Simulation summary

Formula; Space group; Case; Theory; Remark; Result
CaMgIn; P31m; neutral Ca-on-Mg antisite defect, 27-atom cell, from the pure elements; HSE06; doubtful: it includes the strain energy of another functional's geometry; E_form 0.2 eV
PtCoNi₂B₄; Pm; -; r2SCAN; -; V/N 9 Å³ per atom
Al₂PAs; R3̄m; (112̄0) surface plane, 3.6 Å film; r2SCAN; -; "average nearest-neighbor distance ⟨dNN⟩ 2.333 Å; separation of the film's two opposite outermost atomic planes 2.407 Å; minimum distance between any two atoms 2.297 Å"
RbLi2SbBr6; R-3; -; EV93; -; calculated bandgap 3.2 eV